DFT results

compound, symmetry, case, theory, remark, result
CuHg2BS4, "I-4, no. 82", -, BEEF-vdW, -, cell volume per atom 20 Å^3/atom
HfNb4, "R-3m, no. 166", lattice fixed to that of TiNb4, r²SCAN, without LO-TO splitting, highest-frequency Γ mode without LO–TO splitting 195 cm⁻¹
CuAu-type CuInS2, -, (001)-plane biaxial strain: -1%, BEEF-vdW, -, strain-induced change in total energy 1.053 meV/atom; mean in-plane stress (negative in compression) -0.717 GPa
Nb3IrPt2, "P4/mmm, no. 123", -, PBEsol, -, "bulk resistivity × MFP, basal plane 6.601 10⁻¹⁶ Ω m²; product of resistivity and electron mean free path along the c direction 13.94 10⁻¹⁶ Ω m²; ν_VRH 0.292; aggregate compressional wave velocity VP 5.344 km/s; polycrystalline transverse sound velocity 2.895 km/s; ΘD (elastic) 383.6 K"